Computed values

| Crystal | Case | Method | Distance from Fe to Sb (the 4 nearest Sb) [Å] | Stretching force constant between Fe and Sb (the 4 nearest Sb) [eV/Å²] |
|---|---|---|---|---|
| AlSb (aluminum antimonide) | Fe incorporated on the Al sublattice, neutral, 5 unpaired electrons | DFT-r2SCAN | 2.64 | 4.5 |